Simulation summary

Q: What does r²SCAN+D3(BJ) give for a magnesium-for-bismuth substitution (Mg_Bi) (site 2 of 2) in Pd3Bi (Pmma) (site fraction 1/8)?
A: The density of states within about 0.4 eV of the Fermi level is 0.467 states/eV per atom.

Task: estimate the PBEsol result for Co2Pt3Mn4 (C2/m) (remark: doubtful).
Answer: density of states within about 0.4 eV of the Fermi level 1.231 states/eV per atom

Task: estimate the PBEsol result for a neutral Br vacancy in Rb2LiVBr6 (P-3m1) (30-atom cell).
Answer: density of states within about 0.4 eV of the Fermi level 0.400 states/eV per atom, spin polarisation near the Fermi level 100 %, net spin moment of the cell 7 μB and largest spin moment on one atom 2.104 μB

Task: estimate the PBEsol result for DyPtGa (Pnma).
Answer: density of states within about 0.4 eV of the Fermi level 1.881 states/eV per atom, spin polarisation near the Fermi level -73.42 % and largest spin moment on one atom 4.696 μB

Q: What does r2SCAN give for a germanium-for-aluminum substitution (Ge_Al) (next to 8 Al and 4 Ti) in Ti2AgAl5 (P4/mmm) (site fraction 1/20)?
A: The density of states within about 0.4 eV of the Fermi level is 0.426 states/eV per atom.

Q: What does HSEsol give for a neutral missing copper atom (v_Cu) in MgSc4PtCu2 (R-3m) (32-atom host supercell)?
A: The density of states within about 0.4 eV of the Fermi level is 0.591 states/eV per atom.

Task: estimate the vdW-DF-cx result for a gold-for-ruthenium substitution (Au_Ru) (4-fold site) in MgRu6As4 (P-6m2) (site fraction 1/18).
Answer: density of states within about 0.4 eV of the Fermi level 0.609 states/eV per atom

Task: estimate the r²SCAN+D3(BJ) result for Sc substituting for Ca (next to 12 Al and 4 Ca) in Ca3YAl8 (P3m1) (1 in 9).
Answer: density of states within about 0.4 eV of the Fermi level 0.496 states/eV per atom